When a Cr_Bi center in rhombohedral bismuth triselenide is calculated with DD-RSH-CAM (remark: this method missed its lab check), the highest stable charge state is 0.00 e and the lowest stable defect charge state is -1 e.
We ran HSE06 on a Kᵢ center in cubic cadmium(II) sulfide (F4̄3m) (remark: a lower state may be missing; this method missed its lab check) and found that its highest stable charge state is 1 e and its lowest stable defect charge state is 0.00 e.
When a Ptᵢ center in In₃AlAs₄ (P4̄3m) (an ordered alloy) is calculated with HSE06 (remark: a lower state may be missing; this method missed its lab check), the highest stable charge state is 1 e and the lowest stable defect charge state is 0.00 e.
When a Taᵢ center in InAlP₂ (P4̄m2) is calculated with r²SCAN with HSE06 band edges (remark: a lower state may be missing; a further charge may be stable), the highest stable charge state is 4 e.
We ran DD-RSH-CAM on a Si_O center in rhombohedral lanthanum aluminum oxide (remark: a further charge may be stable) and found that its highest stable charge state is 6 e and its lowest stable defect charge state is -2 e.
When an Ag_Mo center in 2H-molybdenum diselenide is calculated with HSE06, the highest stable charge state is 1 e.
When an I_Se center in arsenic(III) selenide (As₂Se₃) (C2/m) (on the 4i site with 3 As neighbours at a mean 2.58 Å) is calculated with DD-RSH-CAM (remark: this method missed its lab check), the highest stable charge state is 1 e and the lowest stable defect charge state is -1 e.
We ran DD-RSH-CAM on Er on Pb's site in Pb2ZrTiO6 (R3m) (on the 3a site with 9 O neighbours at a mean 2.77 Å) (remark: a further charge may be stable; this method missed its lab check) and found that its highest stable charge state is 1 e and its lowest stable defect charge state is 0.00 e.
When a Mo_Pb center in galena (lead sulphide) is calculated with HSE06 (remark: a further charge may be stable; this method missed its lab check), the highest stable charge state is 1 e and the lowest stable defect charge state is 0.00 e.
We ran r²SCAN with HSE06 band edges on B on N's site in InAl7N8 (Cm) (an ordered alloy, on the 2a site with 4 Al neighbours at a mean 1.94 Å) (remark: a charge may not be stable; a further charge may be stable) and found that its highest stable charge state is 6 e.
When a Na_Dy center in cubic dysprosium(III) oxide (on the 8a site with 6 O neighbours at a mean 2.28 Å) is calculated with HSE06, the highest stable charge state is 2 e and the lowest stable defect charge state is -2 e.
We ran r²SCAN+rVV10 with HSE06 band edges on a Cᵢ center in GaAlSb₂ (P4̄m2) (an ordered alloy) (remark: a lower state may be missing) and found that its highest stable charge state is 1 e.
We ran r²SCAN with HSE06 band edges on a Ba_Ta center in ferroelectric lithium tantalate (remark: a further charge may be stable) and found that its highest stable charge state is 3 e and its lowest stable defect charge state is -3 e.
When a B_Cd center in Mg₃CdTe₄ (P4̄3m) (an ordered alloy) is calculated with HSE06 (remark: a further charge may be stable; this method missed its lab check), the highest stable charge state is 1 e and the lowest stable defect charge state is -1 e.
When interstitial Mn in zinc-blende GaP (F-43m) is calculated with DD-RSH-CAM (remark: a lower state may be missing; this method missed its lab check), the highest stable charge state is 2 e and the lowest stable defect charge state is 0.00 e.
When an Auᵢ center in rhombohedral molybdenum(IV) sulfide is calculated with r²SCAN+rVV10 with HSE06 band edges (remark: a lower state may be missing; a further charge may be stable), the highest stable charge state is 1 e and the lowest stable defect charge state is 0.00 e.